DFT results

We ran DFT (r2SCAN) on Y2CdPb3 (Cmmm) and found that its net magnetization is 0.00 μB/atom.

When orthorhombic SmTaN₂ (Pnma) is calculated with DFT (r2SCAN), the minimum plasma frequency over polarization directions is 2.13 eV, the principal plasma energy ratio ħω_p,mid/ħω_p,max is 0.80, the planar-surface α_s is 52 %, the light transmittance τ_v of a layer of thickness 10 nm under daylight illumination is 42 %, the plasmonic FOM (−Re ε/Im ε) at 633 nm is 0.16 and the power reflection coefficient at 633 nm is 52 %.

When the (1 3 0) facet of orthorhombic InTe₂ (Cmcm) is calculated with DFT (r2SCAN), the electron work function is 5.23 eV.

When orthorhombic germanium diselenide (Fdd2) (start: r²SCAN, carriers: electrons) is calculated with G0W0@r2SCAN, with spin-orbit coupling where it matters, averaged at 300 K, over all directions, the ⟨m_e*⟩ (G₀W₀) is 1.89 m_e.

When cubic Ni₂Zn₃Ge (Fd3̄m) is calculated with anisotropic Eliashberg theory in r2SCAN, the T_c (anisotropic Eliashberg, r2SCAN, any SOC correction included) is 0.0 K.

When monoclinic Hf₄C₃ (C2/m) is calculated with DFT (r2SCAN), the atomic volume is 14.2 Å³ per atom.

We ran hybrid DFT (HSE06) on tetragonal magnesium germanium arsenide (I4̄2d) and found that its a-axis lattice thermal conductivity at room temperature (BTE, HSE06) is 15.05 W/mK, its lattice thermal conductivity along the b axis at room temperature from the Boltzmann transport equation with HSE06 is 15.05 W/mK, its BTE-predicted c-direction phonon thermal conductivity κ_ph at room temperature in HSE06 is 17.16 W/mK, its phonon mean free path at which the normalized cumulative κ_L reaches 0.5 (BTE with HSE06, T = 300 K) is 176.2 nm, its directionally averaged lattice thermal conductivity κ_L of the isotopically pure crystal at room temperature from the HSE06 phonon BTE is 16.13 W/mK and its fraction of the scattering of heat-carrying phonons arising from four-phonon (4ph) processes in an HSE06 Boltzmann transport calculation at room temperature is 9.7 %.

We ran the Boltzmann equation for a metal (on r2SCAN's electron-phonon coupling, with PBEsol's spin-orbit correction) on rhombohedral Hf₄N₃ (R3̄m) (spin-orbit: if heavy) and found that its phonon contribution to the electrical resistivity at room temperature at the r2SCAN level, with any spin-orbit coupling (SOC) correction included is 35.96 μΩ cm, its ρ_ph(300 K) along the most conductive axis is 28.18 μΩ cm, its ratio of the largest to the smallest principal resistivity is 1.48, its electron λ_mfp (300 K, r2SCAN, any SOC correction applied) is 4.6 nm, its electron Drude lifetime τ_D at room temperature from r2SCAN, with spin–orbit correction if any is 7.8 fs and its ρ(300 K) for 8 nm × 8 nm wire (r2SCAN, SOC-corrected where applicable) is 44.5 μΩ cm.

We ran DFT (r2SCAN) on CaRuGe (P4/nmm) and found that its net magnetization is 0.00 μB/atom.

When orthorhombic NaSrVF₆ (P2₁2₁2₁) is calculated with HSE06, on the structure from r2SCAN+U, the ε_∞ is 2.07.

Experiment gives Cu2ZnSiTe4 (I-42m) a band gap of 1.47 eV (stannite, 300 K, direct). When stannite Cu2ZnSiTe4 (I-42m) is calculated with DD-RSH-CAM with spin-orbit coupling, the calculated band gap E_g is 0.97 eV.

We ran hybrid DFT (HSE06) on triclinic BaGa₂SiS₆ (P1) and found that its E_form is -1.17 eV atom⁻¹.

When rhombohedral Cr₃N₂ (R3̄c) is calculated with DFT (r2SCAN) (remark: the magnetic order is undecided), the net magnetization is 0.42 μB/atom.

We ran Boltzmann equation in r2SCAN, with Ag's mass set to 63.5 on AgMg2InS4 (Pmn21) (temperature: 300, mass of: Ag, mass: 63.5) and found that its share of κ_lat due to interband phonon tunnelling at room temperature (r2SCAN, Boltzmann equation, mass substitution on one element) is 4.54 %, its relative weight of four-phonon processes in the scattering of heat-conducting phonons at room temperature after changing the mass of one atomic species (r2SCAN Boltzmann transport) is 21.3 %, its mean free path Λ_50 at which the normalized cumulative κ_lat reaches 0.5 (r²SCAN BTE, one element's mass modified, T = 300 K) is 93.7 nm, its lattice thermal conductivity along the a axis at room temperature from the Boltzmann transport equation in r2SCAN with the atomic mass of one element changed is 3.82 W/mK, its κ_l,b (300 K, BTE, r2SCAN, mass substitution on one element) is 3.05 W/mK and its κ_L along c at room temperature (r2SCAN BTE, mass of one atomic species changed) is 3.55 W/mK.

When monoclinic YNbO₂(SeO₃)₂ (P2₁/c) is calculated with phonons at Γ and the response to a field (r2SCAN), the zero-frequency dielectric constant ε(0) given to AMSET is 7.5 and the effective polar-optical-phonon (POP) energy is 48 meV.

When orthorhombic Nb₄As₃ (Cmcm) is calculated with r2SCAN+rVV10, the E_form is -0.72 eV atom⁻¹.